Simulation summary

compound	theory	hole barrier from AgCoO₂ into Cu₂CdSnS₄ [eV]	electron barrier from Cu₂CdSnS₄ into AgCoO₂ [eV]
AgCoO₂ (0001) on a Cu₂CdSnS₄ (103) substrate	r2SCAN+rVV10 with HSE06 band edges	-0.69	1.04